Calculated properties

r²SCAN+rVV10 predicts that BiSbSn2 [No. 166] has an optical reflectivity R at 450 nm of 89 %, an optical reflectivity R at 550 nm of 89 %, an optical reflectivity R at 633 nm of 89 % and an optical reflectivity R at 650 nm of 89 %.

r²SCAN+rVV10 gives Ba2MnAs2 [Ibam] a 5p-projected electron count per Ba site in the occupied bands of 6.0, a DOS-weighted average of E − E_VBM over occupied Ba 5p states of -13.32 eV, a 3d-projected electron count per Mn site in the occupied bands of 5.5, a DOS-weighted average of E − E_VBM over occupied Mn 3d states of -2.75 eV, a 4s-projected electron count per As site in the occupied bands of 1.8 and a DOS-weighted average of E − E_VBM over occupied As 4s states of -9.65 eV.